DFT results

When Sr3ZnSb2O9 (space group P-3m1) is calculated with r²SCAN (remark: has imaginary modes), the electronic contribution to the dielectric constant is 4.01, the refractive index n is 2.00, the n_max − n_min is 0.021, the optical reflectivity at photon energies below E_g is 0.112, the electronic dipole polarizability is 23.0 Å³ per formula unit and the frequency of the highest polar LO mode is 791 cm-1.

We ran HSE06 on Ba1 Mn1 O2 Se1 (space group Cmcm) and found that its electronic contribution to the dielectric constant is 4.67, its refractive index n is 2.16, its n_max − n_min is 0.191, its optical reflectivity at photon energies below E_g is 0.135 and its electronic dipole polarizability is 13.6 Å³ per formula unit.

We ran HSE06 on indium sulfide (space group Cm) and found that its electronic contribution to the dielectric constant is 6.51, its refractive index n is 2.55, its n_max − n_min is 0.258, its optical reflectivity at photon energies below E_g is 0.191 and its electronic dipole polarizability is 17.6 Å³ per formula unit. Experiment gives In2S3 (β, I41/amd) an electronic permittivity of 6.5 (300 K, n-type). Experiment gives In2S3 (γ, P-3m1) a refractive index of 2.84 (300 K, Sb-doped).

When TiFeRuGe (space group F-43m) is calculated with HSE06, the electronic contribution to the dielectric constant is 19.9, the refractive index n is 4.46, the n_max − n_min is 0.000, the optical reflectivity at photon energies below E_g is 0.401 and the electronic dipole polarizability is 10.6 Å³ per formula unit.

We ran HSE06 on Hf(AsO4)F (space group C2/m) and found that its electronic contribution to the dielectric constant is 3.19, its refractive index n is 1.78, its n_max − n_min is 0.052, its optical reflectivity at photon energies below E_g is 0.079 and its electronic dipole polarizability is 9.01 Å³ per formula unit.

We ran HSE06 on B2 Ca2 Mg1 O6 (space group C2/m) and found that its electronic contribution to the dielectric constant is 2.94, its refractive index n is 1.72, its n_max − n_min is 0.081, its optical reflectivity at photon energies below E_g is 0.069 and its electronic dipole polarizability is 10.7 Å³ per formula unit.

When gallium niobate (space group Pnc2) is calculated with r²SCAN, the electronic contribution to the dielectric constant is 5.06, the phonon contribution to the static permittivity is 20.5, the refractive index n is 2.25, the n_max − n_min is 0.155, the optical reflectivity at photon energies below E_g is 0.148 and the electronic dipole polarizability is 8.77 Å³ per formula unit.

We ran r²SCAN and r²SCAN+rVV10 on As1 In3 P2 (space group Cc) and found that its electronic contribution to the dielectric constant is 10.5, its phonon contribution to the static permittivity is 2.91, its refractive index n is 3.24, its n_max − n_min is 0.003, its optical reflectivity at photon energies below E_g is 0.279 and its electronic dipole polarizability is 28.7 Å³ per formula unit.

We ran r²SCAN+U and HSE06 on K3Ce(PO4)2 (space group P21/m) (remark: has imaginary modes) and found that its electronic contribution to the dielectric constant is 2.67, its refractive index n is 1.64, its n_max − n_min is 0.043, its optical reflectivity at photon energies below E_g is 0.058, its electronic dipole polarizability is 17.4 Å³ per formula unit and its frequency of the highest polar LO mode is 1128 cm-1.

We ran r²SCAN+U and HSE06 on O7 Si2 V2 (space group P-1) and found that its electronic contribution to the dielectric constant is 3.54, its phonon contribution to the static permittivity is 5.87, its refractive index n is 1.88, its n_max − n_min is 0.125, its optical reflectivity at photon energies below E_g is 0.094 and its electronic dipole polarizability is 13.0 Å³ per formula unit.

When Ba1 Ho2 O5 Zn1 (space group Pnma) is calculated with HSE06, the electronic contribution to the dielectric constant is 4.00, the refractive index n is 2.00, the n_max − n_min is 0.017, the optical reflectivity at photon energies below E_g is 0.111 and the electronic dipole polarizability is 14.6 Å³ per formula unit.

We ran r²SCAN on As1 La1 P4 (space group P2_1/m) and found that its electronic contribution to the dielectric constant is 11.3, its phonon contribution to the static permittivity is 2.79, its refractive index n is 3.37, its n_max − n_min is 0.272, its optical reflectivity at photon energies below E_g is 0.294 and its electronic dipole polarizability is 25.6 Å³ per formula unit.